Computed values

With r2SCAN, we obtain for V3CP [Cmcm] a mean atomic volume of 11 A^3/atom.
Calculations on Fe7Al3 [C2/m] with r2SCAN yield a mean atomic volume of 12 A^3/atom.